compound, case, functional, transition-state interatomic distance of the Ge–Si bond made in the reaction [Å], transition-state interatomic distance of the H–Si bond made in the reaction [Å], "R(Ge-H) in the transition-state geometry, bond broken [Å]", lower bound on the size of the imaginary frequency along the reaction coordinate at the TS [cm-1]
otherwise H-covered Si(001)-2×1 with unrebonded SB steps, "reaction Ge2H6(g) → Ge2H5* + H* (dissociative adsorption) at two neighbouring atoms of a step's edge (bare Si and bare Si), 4.73 nm² cell", r2SCAN+rVV10, 3.38, 1.67, 1.76, 60